* Na/MgO(100) (single adatom, bare surface): r2SCAN+rVV10 nearest-neighbour distance to O at the preferred adsorption site 2.45 angstrom, vertical distance above the outermost atom of the clean surface, at the minimum-energy site 2.56 angstrom, Bader charge q in the most favorable site 0.22 e, magnitude of the adatom's Hirshfeld magnetic moment (spin only) at the lowest-energy site 0.63 μ_B